Simulation summary

the reaction CH2CO* → CHCO* + H* on Mo(110) | RPBE//rev-vdW-DF2 | activation barrier relative to the adsorbed reactant: 0.52 eV | transition-state energy referenced to the vapor-phase reactant: -1.33 eV